Simulation summary

CH₃CH₂I(ads) → CH₂CH₂I(ads) + H(ads) on acetylacetonate-covered Rh(111) (1.9 ligands/nm²), 1.57 nm² cell, acac: acetylacetonate
functional: r²SCAN+rVV10//rev-vdW-DF2
remark: the same calculation in rev-vdW-DF2 missed its lab check on clean surfaces' barriers; an adsorbed state may be short-lived; the slab's lower magnetic state isn't used
reverse activation barrier from the separately adsorbed products: 0.74 eV

H₂* → 2 H* over amidinate-covered Ru(10-15) at a Me-amd density of 2.4 nm⁻², 1.69 nm² cell, Me-amd: N,N'-dimethylacetamidinate
functional: r²SCAN+rVV10//rev-vdW-DF2
remark: the same calculation in rev-vdW-DF2 missed its lab check on clean surfaces' barriers
reverse activation barrier from the separately adsorbed products: 1.00 eV

dissociation of adsorbed HI into adsorbed H and I on the Si-terminated (112) surface of tetragonal WSi₂ at an initial chlorine coverage of 4.8 atoms/nm², lateral cell area: 1.24 nm²
functional: r²SCAN+rVV10//rev-vdW-DF2
remark: the same calculation in rev-vdW-DF2 missed its lab check on clean surfaces' barriers; the surface itself rearranges; the layer rearranges into a higher form than its reference, and a lower one may exist
reverse activation barrier from the separately adsorbed products: 1.48 eV

dissociation of adsorbed SiH₃Cl into SiH₃* and Cl* on the Co/Si-terminated (100) surface of CoSi at a Cp precoverage of 1.9 nm⁻², lateral cell area: 1.56 nm²
functional: rev-vdW-DF2
remark: this method missed its lab check on clean surfaces' barriers; the barrier may be too high, as the path starts above the reactants' lowest state
reverse activation barrier from the separately adsorbed products: 0.68 eV
energy of the transition state relative to the gas-phase reactant: -1.09 eV

HCN* dissociation to CH* + N* over Si-precovered, Si-terminated TaSi₂(10-12) (7.9 adatoms/nm²), lateral cell area: 1.53 nm²
functional: RPBE//rev-vdW-DF2
remark: the surface itself rearranges
reverse activation barrier from the separately adsorbed products: 2.01 eV

reaction HCl* → Cl* + H* on Ni-terminated δ-Ni2Si(100) (axes b < a < c) precovered with 5.7 Cl per nm², lateral cell area: 1.05 nm²
functional: rev-vdW-DF2
remark: this method missed its lab check on clean surfaces' barriers
reverse activation barrier from the separately adsorbed products: 0.83 eV

BH₃* → BH₂* + H* on Mo(321) precovered with 3.6 N(CH₃)₂/nm², lateral cell area: 1.11 nm²
functional: RPBE//rev-vdW-DF2
remark: the layer rearranges into a higher form than its reference, and a lower one may exist
reverse activation barrier from the separately adsorbed products: 0.55 eV

adsorbed HI splitting into H* and I* on the Ni/Si-terminated NiSi (111) facet precovered with 6.0 I per nm², lateral cell area: 1.16 nm²
functional: RPBE//rev-vdW-DF2
remark: the surface itself rearranges; the layer rearranges into a higher form than its reference, and a lower one may exist
reverse activation barrier from the separately adsorbed products: 0.97 eV